non-crystalline In-Zn oxide of metal composition In:Zn = 5:1, In atom (neighbours O at 2.02, 2.05, 2.10 and 2.13 Å; H at 2.25 Å; nearest metal Zn at 2.97 Å; 2.25 Å from the defect) at an O vacancy with one H 2.5 Å away (charge 0; as H on metal; the missing O was bonded to 3 In and 1 Zn; the metals nearest to the vacant site are In at 2.0 Å, In at 2.4 Å, In at 2.5 Å, In at 2.5 Å and Zn at 3.7 Å) | LAK on r²SCAN geometries (remark: not checked against measurements; a learned potential made the glass; it may ionize in a larger cell; the isotropic part lacks core polarization; this form is never the stable one in HSE06) | A_iso(¹¹⁵In): 31.9 MHz | principal ¹¹⁵In hyperfine coupling constant of least magnitude: 25.9 MHz | ¹¹⁵In A-tensor principal value (middle by absolute value): 26.7 MHz | ¹¹⁵In A-tensor principal value (largest by absolute value): 43.1 MHz
reduced-density amorphous InGaZnO4 (ρ = 4.75 g cm⁻³), In atom (neighbours O at 2.05, 2.11, 2.13, 2.14 and 2.23 Å; nearest metal Zn at 2.94 Å; 4.37 Å from the defect) at an O vacancy holding one H (charge 0; as H on metal; the missing O was bonded to 2 In, 1 Ga and 1 Zn; nearest metals In at 1.9 Å, In at 2.5 Å, Zn at 2.6 Å, Ga at 2.9 Å and Zn at 3.4 Å) | r2SCAN (remark: not checked against measurements; a learned potential made the glass; it may ionize in a larger cell; this method's Ga and In couplings were 30 to 70% too small in two measured radicals; the isotropic part lacks core polarization; this form is never the stable one in HSE06) | A_iso(¹¹⁵In): 146 MHz | principal ¹¹⁵In hyperfine coupling constant of least magnitude: 145 MHz | ¹¹⁵In A-tensor principal value (middle by absolute value): 146 MHz | ¹¹⁵In A-tensor principal value (largest by absolute value): 148 MHz